First-principles data

r2SCAN gives orthorhombic dimanganese nitride (Cmcm, #63) a density of 6.23 g/cm³. When Mn2N (phase not stated) is measured, the density is 6.572 g/cm³ (X-ray density).
r2SCAN+rVV10 gives tetragonal lithium chlorite (P4₂/ncm, #138) (remark: elastically unstable) a density of 2.26 g/cm³.
r2SCAN gives monoclinic Nb₂AgO₆ (P2₁/c, #14) a density of 5.79 g/cm³.
r2SCAN gives tetragonal TiHf₄N₄ (I4/m, #87) a density of 12.1 g/cm³.
r2SCAN predicts that rhombohedral CrCu₃O₆ (R3̄, #148) has a density of 5.86 g/cm³.
r2SCAN predicts that tetragonal Sn₃Ni₄Sr₂Sb (P4̄m2, #115) has a density of 7.10 g/cm³.
r2SCAN predicts that orthorhombic BiNbTi₆ (Amm2, #38) has a density of 6.71 g/cm³.
r2SCAN gives tetragonal Ga₂Pd₂Y (P4/nmm, #129) a density of 7.99 g/cm³.
r2SCAN predicts that tetragonal AgSb₂As (P4mm, #99) has a density of 7.28 g/cm³.
r2SCAN predicts that cubic PdRhTiMg (F4̄3m, #216) (remark: elastically unstable) has a density of 7.77 g/cm³.
r2SCAN gives cubic In₂Rh₃La₅ (I2₁3, #199) a density of 7.69 g/cm³.
r2SCAN gives monoclinic Ga₆PdMg (C2/m, #12) a density of 6.40 g/cm³.